First-principles data

bare Ta(110), surface Ta atom (bonded to H and 10 Ta; level with the adsorbate-free surface's top heavy atom; one of 2 alike) beside reacted C2H4 (split into C2H2 (on Ta) and 2 × H (on Ta)), coverage 0.81 per nm² by PBEsol ΔSCF on r²SCAN+rVV10 geometries (remark: other products may be lower) -> Ta 4f7/2 binding energy (referenced to the Fermi level, calibrated to one measured line) 21.89 eV, XPS chemical shift of Ta 4f7/2 from the substrate component 0.33 eV